{"formula": "InGaMo2O8", "sg": "P-3m1", "xc": "DFT (LDA)", "remark": "doubtful: it includes the strain energy of another functional's geometry", "formation energy [eV per atom]": -2.08}
{"formula": "CsCdAs", "sg": "C2/m", "xc": "r2SCAN+D3(BJ)", "remark": "doubtful", "static dielectric constant": 12.1}
{"formula": "Mn2AsPSe8", "sg": "P-1", "xc": "vdW-DF-cx", "remark": "doubtful: it includes the strain energy of another functional's geometry", "energy of mixing from MnAsSe4 and MnPSe4 in the C2/m structure [meV/atom]": 2.463}
{"formula": "LiZrPtIn", "sg": "F-43m", "case": "+2% biaxial strain in the (001) plane, other dimensions held", "xc": "DFT-HSE06", "theoretical band gap [eV]": 1.31}
{"formula": "CoAsO4", "sg": "C2/m", "case": "+2.4% biaxial strain in the (100) plane", "xc": "r2SCAN+D3(BJ)", "energy relative to the unstrained cell [meV/atom]": 19.07, "mean in-plane stress, positive in tension [GPa]": 11.96}
{"formula": "TiSi2-type RuAl2", "xc": "DFT-HSE06", "theoretical smallest direct gap [eV]": 1.736}
{"formula": "CaMgSeS", "sg": "Amm2", "xc": "DFT-HSE06", "density [g/cm³]": 3.040, "mean distance to the nearest neighbour [Å]": 2.589, "lattice constant a [Å]": 5.655, "lattice constant b [Å]": 4.173, "lattice constant c [Å]": 16.24, "mean distance from S to its 5 nearest neighbours [Å]": 2.763}
{"formula": "NaPbIrH6", "sg": "F-43m", "xc": "DFT-r2SCAN", "lowest optical phonon at the zone centre (negative if imaginary) [cm⁻¹]": 63.49}